When NbTiCN [P2/m] is calculated with DFT-PBEsol, the crystal density is 6.804 g cm⁻³, the average nearest-neighbor distance is 2.151 Å, the lattice constant a is 5.305 Å, the lattice constant b is 3.060 Å, the lattice constant c is 5.318 Å and the conventional unit-cell parameter β is 109.4 deg. We ran PET-MAD-S 1.6 (machine-learned potential) on MgTi2Ta [Cmmm] (remark: doubtful: it relaxed to a cell whose proportions differ from the given one's by over 8%) and found that its formation energy from the elements is 0.09 eV/atom. We ran DFT-r2SCAN on Ti2MoCu [P4/mmm] and found that its lattice constant a is 3.174 Å, its lattice constant c is 5.983 Å, its crystal density is 7.030 g cm⁻³ and its average nearest-neighbor distance is 2.689 Å. When PbSi3CGe3 [Amm2] is calculated with v2-sregTM, the calculated energy band gap is 0.00 eV. We ran PBEsol+DMFT on CrAu5 [P4/mmm] (remark: not the ground state) and found that its maximum long-time d-shell magnetic moment in the paramagnetic phase is 4.377 μ_B and its max. instantaneous d moment is 4.455 μ_B. We ran DFT-r2SCAN on In2Al4N3As3 [P3m1] and found that its lowest optical-branch frequency at the BZ center (negative for an imaginary mode) is 43.07 cm⁻¹. We ran PET-OMat-S (machine-learned potential) on Cu2InGaS4 [I-4] (remark: without LO-TO splitting) and found that its maximum zone-center phonon frequency (no LO-TO splitting) is 323 cm⁻¹. We ran DFT-r2SCAN on defect chalcopyrite CdIn2Te4 [I-4] (at 2 GPa) and found that its volume change is -6.404 %. We ran rVV10+SOC on Mg2Cd2STe3 [Pmm2] (remark: without LO-TO splitting) and found that its maximum zone-center phonon frequency (no LO-TO splitting) is 321 cm⁻¹. We ran HSE06+D3(BJ) on ZrTaSnS6 [P3m1] and found that its mean atomic volume is 20.3 Å3/atom. When Ba8Si3GeO16 [Pm] is calculated with SevenNet-0 (machine-learned potential), the formation energy from the elements is -2.89 eV/atom. We ran DFT-HSE06 on MgMn2Se2Te [Imm2] (in the MgZn2Se2Te lattice) and found that its calculated energy band gap is 1.92 eV. When BaIn2PbO6 [R-3] is calculated with DFT-r2SCAN (remark: without LO-TO splitting), the maximum zone-center phonon frequency (no LO-TO splitting) is 511 cm⁻¹. We ran BLYP on Na3HgF6 [R3] (at a pressure of 16 GPa) and found that its mean atomic volume is 11.8 Å3/atom. We ran DFT-r2SCAN on K4HClBr2 [P2/m] and found that its mean atomic volume is 32.0 Å3/atom. We ran vdW-DF-cx on HgSc2SeTe3 [P1] and found that its orientationally averaged effective hole mass (harmonic average) is 1.451 m_e. When Ca2CuPtN [P4/mmm] is calculated with DFT-PBEsol, the DOS near EF (about ±0.2 eV) is 0.190 states/eV per atom, the shear modulus (VRH average) is 48.97 GPa, the VRH Young's modulus is 124.2 GPa, the C11 is 154.9 GPa, the C12 is 35.87 GPa and the C13 is 49.04 GPa. When La2CoNiS6 [R-3] is calculated with optB88-vdW, the DOS near EF (about ±0.2 eV) is 0.655 states/eV per atom. When Ni2PdGe [P4/mmm] is calculated with DFT-PBEsol, the mean atomic volume is 12.2 Å3/atom. We ran MACE-MPA-0 (machine-learned potential) on ScZn2SbS5O [P1] and found that its S-wave velocity of the polycrystalline material is 2.474 km s⁻¹ and its elastic-constant Debye temperature TD is 309.4 K. When wurtzite CdTe [P63mc] (+1.5% shear strain between [11-20] and [1-100]) is calculated with mBEEF, the energy difference ΔE with respect to the unstrained lattice is 0.193 meV atom⁻¹ and the shear stress component is 0.226 GPa. When cooperite (platinum(II) sulfide) (-1.5% strain along the [100] axis, no transverse cell relaxation) is calculated with GFN1-xTB (tight binding), the energy difference ΔE with respect to the unstrained lattice is 1.921 meV atom⁻¹ and the uniaxial stress (+ tensile, − compressive) is -2.230 GPa. When Pt3Rh [Pm-3m] (at 4 GPa) is calculated with PBEsol+DMFT, the maximum long-time d-shell magnetic moment in the paramagnetic phase is 0.243 μ_B, the max. instantaneous d moment is 1.292 μ_B and the effective mass enhancement is 1.098. We ran PET-OMat-S (machine-learned potential) on Ca4N2ClI [R-3m] and found that its mean atomic volume is 21.2 Å3/atom.